DFT results

We ran GGA-PBE on V3IrPd2 in Pmma and found that its energy of formation is -0.30 eV per atom. We ran GGA-PBEsol on SnNiFe₅Ge in Amm2 and found that its computed band gap is 0.00 eV. We ran MACE-MPA-0 (machine-learned potential) on MoHfN₂ in P6̄m2 (remark: without LO-TO splitting) and found that its top optical phonon is 437 cm⁻¹. When PdAuSn8 in C222 (+3% uniaxial strain along [010]) is calculated with MACE-MPA-0 (machine-learned potential), the volume is 25.6 Å³ per atom.